DFT results

| Crystal | System | Functional | Remark | Energy to split into supported clusters of 3 and 2 atoms [eV] |
|---|---|---|---|---|
| Fe_5 cluster on 1L-WS2 | most stable cluster geometry obtained, surface reaction not included | rev-vdW-DF2 | the same calculation in r2SCAN+rVV10 missed its lab check; rests on an intact structure that is metastable against reacting with the surface | 2.57 |